DFT results

* As2Se3 (C2/m), Co on As's site, on the 4i site with 6 Se neighbours at a mean 2.68 Å: DD-RSH-CAM (remark: this charge state isn't settled) minimum Co–Se interatomic distance in charge state -1 2.60 Å, off-centre displacement of the Co atom at charge -1 0.12 Å, minimum Co–Se interatomic distance in charge state -3 2.61 Å, off-centre displacement of the Co atom at charge -3 0.23 Å
* Co_W–V_Se complex in free-standing monolayer 2H-WSe2: HSE06 hybrid DFT (remark: such sites, shapes and spins missed their lab check) dNN(Co–Se), q = -1 2.25 Å, QB(Co) at q = -1 0.34 e, net spin polarization N_↑ − N_↓ in the -2 charge state 1 Bohr magnetons, dNN(Co–Se), q = -2 2.24 Å, QB(Co) at q = -2 0.35 e
* zinc-blende ZnSe (F-43m), Co-on-Zn substitution: HSE06 hybrid DFT minimum Co–Se interatomic distance in charge state 0 2.44 Å, off-centre displacement of the Co atom at charge 0 0.03 Å
* GeAsSe (Pnna), interstitial Co: HSE06 hybrid DFT minimum Co–Se interatomic distance in charge state +2 2.45 Å, minimum Co–As interatomic distance in charge state +1 2.40 Å, minimum Co–Ge interatomic distance in charge state -1 2.31 Å